DFT results

β-MnS (F-43m), (331) surface by r²SCAN+rVV10 (remark: may be polar) -> E_surf 0.92 J/m²
CrB-type manganese monoboride, (111)-oriented surface by DFT-r2SCAN -> E_surf 2.39 J/m²
LiGaGe6 (P61), (12-30)-oriented surface by r²SCAN+rVV10 -> E_surf 0.94 J/m²
WP (P-6m2), (10-10) surface by DFT-r2SCAN -> E_surf 2.25 J/m²
Mn3CoPd2 (P-3m1), (10-13)-oriented surface by DFT-r2SCAN -> E_surf 1.91 J/m²
Ho4Sb3 (I-43d), (321) surface by r²SCAN+rVV10 -> E_surf 1.26 J/m²
NiAs-type MgPo (P63/mmc), (21-30) surface by r²SCAN+rVV10 -> E_surf 0.50 J/m²
ZnPtO2 (P-4m2), (100) surface by DFT-r2SCAN -> E_surf 1.28 J/m²
Ti2O3(TeO3) (P21/c), (001)-oriented surface by r²SCAN+rVV10 -> E_surf 0.38 J/m²
HgZn2S3 (Fdd2), (100)-oriented surface by DFT-r2SCAN -> E_surf 0.41 J/m²
Zn2GeSiAs4 (Pc), (210)-oriented surface by DFT-r2SCAN -> E_surf 0.65 J/m²
CsAgSe (P63/mmc), (11-23)-oriented surface by r²SCAN+rVV10 -> E_surf 0.41 J/m²
Y4ZnS3 (Pm-3m), (100) surface by DFT-r2SCAN -> E_surf 0.79 J/m²
Sr3ON4 (I4/mmm), (112) surface by r²SCAN+rVV10 -> E_surf 0.78 J/m²
(B3P4H16)(BF4) (P21/m), (101)-oriented surface by r²SCAN+rVV10 (remark: perhaps lowered by a distortion) -> E_surf 0.16 J/m²
SOF2 (Pmn21), (010) surface by r²SCAN+rVV10 -> E_surf 0.08 J/m²